DFT results

At the DFT-PBE level, rhombohedral cesium lead fluoride shows a total magnetic moment per atom of 0.00 μB per atom. According to DFT-r2SCAN, tetragonal SrIr2Ge2 [P4/nmm, No. 129] has a total magnetic moment per atom of 0.00 μB per atom. At the r2SCAN+U level, orthorhombic LiGdTi2O6 [Pmc21, No. 26] shows a total magnetic moment per atom of 0.00 μB per atom. According to DFT-r2SCAN, BaFeH8 [P4/nmm] has a total magnetic moment per atom of 0.00 μB per atom.